[detailed balance with unit sticking on optB88-vdW//rev-vdW-DF2] SiClI3 adsorbed on Si-terminated C49-TiSi2(021) (axes a < c < b) (remark: the same calculation in rev-vdW-DF2 missed its lab check on binding energies; some starts fell apart, so it may be short-lived): desorption rate constant at 200 °C, log10(k/s⁻¹) = 10.3, desorption rate constant at 300 °C, log10(k/s⁻¹) = 11.4, desorption rate constant at 400 °C, log10(k/s⁻¹) = 12.2
[ωB97M-V//ωB97X-D3(BJ)] gaseous Si(OEt), name: ethoxosilicon: multiplicity of the electronic ground state = 2